DFT results

aminated m-HfO₂(001) (3.8 μ-NH₂ nm⁻², 3.8 μ-OH nm⁻²), surface Hf atom (bonded to 6 O; 1.7 Å below the adsorbate-free surface's top heavy atom) beside intact adsorbed hexafluoroacetylacetone (enol), adsorbed at a surface density of 0.95 × 10¹⁴ per cm² by HSE06 ΔSCF on r2SCAN+rVV10 geometries (remark: its lab check passed, but had no case like this; the surface is metastable, as it has a lower form; its calibration, in a metal, may not carry over; at best metastable, as a reacted form is lower; a bond of the surface opens; less sure for a transition metal in a compound) → binding energy E_b of the hafnium 4f7/2 level with respect to the vacuum level of the surface without adsorbates (calibrated to one measured line) 20.84 eV